DFT results

Within PBEsol on HSE06 geometries, a defect pair of carbon replacing silicon and aluminum replacing silicon in beta-silicon nitride (charge 0, spin 1/2, about C1 symmetry, nucleus: C with 3 N at 1.35 to 1.41 Å, part of the defect, 2.58 Å from the atom with the most spin) is found to have an isotropic ¹³C hyperfine coupling a of 0.08 MHz, an axial ¹³C hyperfine coupling b (A∥ = a + 2b) of 0.63 MHz and a net spin on the atom (in its Voronoi cell) of -0.001 electrons.